First-principles data

Task: estimate the BEEF-vdW result for YBrCl2 [P1, triclinic].
Answer: ΔHf -2.36 eV per atom

Q: What does r²SCAN+D3(BJ) give for AuRb5I4 [I4/mmm, tetragonal]?
A: The atomic volume is 47.7 Å³ per atom.

Q: What does GGA-PBEsol give for CuCdScS3 [Cm] (remark: without LO-TO splitting)?
A: The maximum zone-center phonon frequency (no LO-TO splitting) is 373 cm⁻¹.

Task: estimate the HSE06 result for GaB2P3 [Imm2].
Answer: theoretical energy gap 1.16 eV

Task: estimate the GGA-PBEsol result for YZr2Au [P4mm].
Answer: (ρλ)_avg over directions 13.10 10⁻¹⁶ Ω m², basal-plane ρλ 11.83 10⁻¹⁶ Ω m², ρ0λ along c 16.69 10⁻¹⁶ Ω m², Voigt-Reuss-Hill Poisson ratio ν_VRH 0.311, speed of sound (longitudinal, polycrystalline) 3.978 km/s and vt (polycrystal) 2.083 km/s

Q: What does LDA give for Sn2Si2CGe3 [Amm2, orthorhombic] (remark: without LO-TO splitting)?
A: The maximum zone-center phonon frequency (no LO-TO splitting) is 525 cm⁻¹.

Q: What does GGA-PBEsol give for ZnBeTe2 [R3m, rhombohedral] ((0001) in-plane biaxial strain of +1.5%)?
A: The frequency of the lowest Γ-point optical mode (negative values denote imaginary frequencies) is 52.81 cm⁻¹, the average lattice thermal conductivity at 300 K is 20.60 W/m·K, the κ_lat ⊥ c at 300 K is 21.43 W/m·K, the lattice thermal conductivity κL along c at 300 K is 18.94 W/m·K and the average κL at 300 K (isotopically pure) is 22.11 W/m·K.

Q: What does MS0 give for Ni3La2Ge [P-6m2, hexagonal] ((0001) in-plane biaxial strain of -0.5%)?
A: The atomic volume is 19.5 Å³ per atom.

Q: What does r²SCAN give for MgLiKTe2 [P3m1, trigonal]?
A: The orientationally averaged effective hole mass (harmonic average) is 0.702 m₀.

Task: estimate the r²SCAN result for SnPb2MgSe4 [C2/m, monoclinic].
Answer: atomic volume 26.8 Å³ per atom

Task: estimate the GGA-PBEsol result for Ga2ZnCu2Se5 [Cm, monoclinic].
Answer: B0 69 GPa

Task: estimate the r²SCAN result for Zn2HgMgO4 [Pmm2, orthorhombic].
Answer: ΔHf -1.56 eV per atom